According to PBE, tetragonal ZrO2 in P42/nmc, tetragonal (+0.5% [110] uniaxial strain) has a lowest zone-centre optic mode frequency (negative when imaginary) of 67.06 1/cm.

According to PBE+rVV10L, PdPtS2 in P-3m1 has a computed electronic band gap of 0.00 eV.

According to rev-vdW-DF2, trigonal Tl2PbC2 in P-3m1, trigonal has a D(E) averaged from about 0.2 eV below to about 0.2 eV above EF of 0.701 states/eV per atom.

According to r2SCAN, zinc-blende GaP has a ν_VRH of 0.233, a HV (empirical estimate) of 8.670 GPa, a longitudinal acoustic velocity (polycrystalline average) of 6.319 km/s, a polycrystalline transverse sound velocity of 3.726 km/s and an elastic Debye temperature θD of 451.2 K. Experiment gives it a Poisson's ratio of 0.31 (single crystal), a Knoop hardness of 950 kgf/mm², or 9.32 GPa (zinc-blende), a longitudinal speed of sound of 6.32 km/s (298 K), a transverse speed of sound of 3.75 km/s and a Debye temperature of 460 K (zincblende, 300 K).

At the RPBE level, cubic Ti3ZrN4 in Pm-3m, cubic (-1% [001] uniaxial strain) shows an average volume per atom of 10.5 A^3/atom.

At the PBEsol level, monoclinic GaInSb2 in Cm, monoclinic shows a minimum distance from In to its nearest neighbors of 2.792 Å and a longest In bond length in the first coordination shell of 2.828 Å.

At the PBEsol level, orthorhombic IrSbS in Pmn21, orthorhombic (remark: doubtful: it includes the strain energy of another functional's geometry) shows a formation energy from the elements of -0.49 eV/atom.

At the PBEsol level, monoclinic VPtGeSi in Pm, monoclinic shows a D(E) averaged from about 0.2 eV below to about 0.2 eV above EF of 0.630 states/eV per atom.

According to PET-OMAD-S (machine-learned potential), maldonite (BiAu2) (P = 1 GPa) (remark: without LO-TO splitting) has a highest optical phonon frequency at Γ of 192 1/cm.

At the PBE level, CdPb2SeTe2 in P3m1 shows a formation energy from the elements of -0.34 eV/atom.

At the RPBE level, BaTaNb2O6 in Cm shows a computed electronic band gap of 0.00 eV.

According to LDA, monoclinic TiWHf2O8 in Pm, monoclinic has a net magnetization of 0.00 μ_B/atom.

At the r2SCAN level, orthorhombic InSc4N5 in Immm, orthorhombic shows a polycrystalline transverse sound velocity of 5.301 km/s and an elastic Debye temperature θD of 770.1 K.

According to PET-OMat-S (machine-learned potential), monoclinic Ni3Co4TaSi4 in Pm, monoclinic (remark: without LO-TO splitting) has a highest optical phonon frequency at Γ of 434 1/cm.

According to PBEsol, δ-NbN (remark: without LO-TO splitting) has a highest optical phonon frequency at Γ of 406 1/cm.

According to r2SCAN, orthorhombic HgZnMgTe3 in Imm2, orthorhombic ((001) biaxial strain, ε = -2%) has an average volume per atom of 32.0 A^3/atom.

According to PET-OMat-S (machine-learned potential), trigonal TiTaC in P3m1, trigonal (remark: without LO-TO splitting) has a highest optical phonon frequency at Γ of 616 1/cm.

At the r2SCAN level, CaCo2O4 in Fd-3m shows a formation energy from the elements of -1.84 eV/atom.

According to LDA, tetragonal TiZrO4 in I-4m2, tetragonal has an average volume per atom of 12.5 A^3/atom.

At the LDA level, tetragonal TiZr3O8 in P4/mmm, tetragonal shows an average volume per atom of 10.2 A^3/atom.

According to GLLB-SC, hexagonal Tl3I2Br in P-6m2, hexagonal has a reciprocal of the direction-averaged inverse hole effective mass of 0.437 mₑ.

At the HSE06+D4 level, MgZn7O8 in Pm (-0.8% uniaxial strain along [010]) shows a computed electronic band gap of 2.65 eV.

According to HSE06, rhombohedral GaSc3Cu2O8 in R-3m, rhombohedral ((11-20) biaxial strain, ε = +3%) has a largest single-site spin moment (m_max) of 0.797 Bohr magnetons.

At the PBEsol level, tetragonal GeScSbSe4 in I-4m2, tetragonal shows an average volume per atom of 24.1 A^3/atom.